bare monoclinic HfO2(-111), surface Hf atom (bonded to 6 O, and to N of the adsorbate; 0.9 Å below the adsorbate-free surface's top heavy atom; one of 2 alike) beside the adsorbed product of the step SiH(NMe2)3 → SiH(NMe2)2* + NMe2*, coverage 0.76 per nm²
functional: PBEsol ΔSCF on r²SCAN+rVV10 geometries
remark: its lab check passed, but had no case like this; its calibration, in a metal, may not carry over; the product may have lower forms; less sure for a transition metal in a compound
Hf 4f7/2 binding energy (referenced to the vacuum level of the adsorbate-free surface, calibrated to one measured line): 21.45 eV

germanium (Ge), gallium-vacancy complex (Vac_Ge–Ga_Ge), at the measured lattice, charge -3, atom: Ga with 3 Ge at 2.42 to 2.43 Å, part of the defect
functional: HSE06 ΔSCF on r²SCAN geometries
remark: such values missed their lab check, which had only other elements; one k-point can split like atoms by about 0.3 eV; less sure, as charge may have moved towards the hole
Ga 2p XPS chemical shift vs. Ga on the Ge site (q = -1): 0.29 eV

monoclinic zirconium oxide, vacancy–titanium defect pair (Vac_O–Ti_Zr), charge 0, spin 1, on the O site with 3 Zr at a mean 2.09 Å, about C1 symmetry, nucleus: O with 4 Zr at 2.13 to 2.31 Å, 6.09 Å from the atom with the most spin
functional: DD-PBE0 on HSE06 geometries
¹⁷O isotropic hyperfine coupling constant: -5.55 MHz
electron–nuclear dipolar coupling constant T for ¹⁷O (A∥ = A_iso + 2T): -0.58 MHz
oxygen-17 quadrupole coupling constant (QCC): -0.97 MHz
spin density integrated over the atom's Voronoi cell: 0.008 electrons

(0001)-oriented β-Si3N4 with 6.0 NH2 and 6.0 NH surface species per nm², band of the rock of CH2 bonded to C and Ru (mixed with the rock of CH3 bonded to C; twist of CH2 bonded to C and Ru; one mode per cell) at the reacting site after the step Ru(dmbd)(CO)3 → Ru(dmbd)(CO)2* + CO (dmbd = 2,3-dimethylbutadiene), cell area 1.5 nm²
functional: DFT (PBEsol)
remark: not checked against measurements; the product may have lower forms
absolute IR intensity A per cell (E-field perpendicular to the surface): 1.7 km/mol

In-Zn-O in the amorphous phase (In:Zn at. ratio 1:3), O atom (bonded to 1 In and 3 Zn; 3.37 Å from the defect) at an O vacancy (charge +2; the missing O was bonded to 4 Zn; nearest metals Zn at 1.9 Å, Zn at 2.1 Å, Zn at 2.4 Å, Zn at 2.9 Å and Zn at 2.9 Å)
functional: LAK on r²SCAN geometries
remark: such values missed their lab check; a learned potential made the glass
¹⁷O quadrupolar coupling constant C_Q: -2.80 MHz

Ga-Zn-O in the amorphous phase (Ga:Zn at. ratio 5:1), O atom (bonded to 3 Ga; 3.01 Å from the defect) at an O vacancy (charge 0; the missing O was bonded to 2 Ga and 1 Zn; nearest metals Zn at 1.6 Å, Ga at 1.7 Å, Ga at 1.7 Å, Ga at 3.2 Å and Ga at 3.7 Å)
functional: HSE06 on r²SCAN geometries
remark: such values missed their lab check; a learned potential made the glass
¹⁷O quadrupolar coupling constant C_Q: 6.61 MHz

SiHCl3 adsorbed on Si-terminated PtSi(011) (axes b < a < c) precovered with 5.1 F per nm², 1.58 nm² cell
functional: rev-vdW-DF2
remark: this method missed its lab check on clean surfaces
chemisorption or physisorption energy (negative if bound): -0.34 eV
ΔΔE_ads vs. clean surface (positive = weaker binding): 0.03 eV

cubic Y2O3 in Ia-3, N on O's site, charge +4, C1 symmetry, local vibrational mode: the 2nd highest of 3, an asymmetric O-N-O stretch
functional: r2SCAN meta-GGA
remark: its lab check passed, but had no case like this
harmonic ¹⁴N → ¹⁵N isotope shift for the defect N atom: -18.8 cm⁻¹